First-principles data

1. a single W adatom on Cu(100) with Si in a quarter of its top layer: r²SCAN+rVV10 (remark: this method missed its lab check on metal adatoms; the adatom is metastable, as it's lower once it enters or rearranges the surface; functionals disagree on its spin; the added element's arrangement is assumed) ΔE_ads from the free atom (negative = exothermic) -3.704 eV
2. isolated W adatom on Ru(0001) under 3% biaxial compressive strain: r²SCAN+rVV10 (remark: this method missed its lab check on metal adatoms) ΔE_ads from the free atom (negative = exothermic) -6.537 eV
3. Cu monomer on Mo(110) with a quarter of the first-layer atoms replaced by In: r²SCAN+rVV10 (remark: this method missed its lab check on metal adatoms; the added element's arrangement is assumed) ΔE_ads from the free atom (negative = exothermic) -3.701 eV
4. isolated W adatom on W(110) with 0.25 ML of Ga substituted into the surface layer: r²SCAN+rVV10 (remark: this method missed its lab check on metal adatoms; the added element's arrangement is assumed) ΔE_ads from the free atom (negative = exothermic) -6.335 eV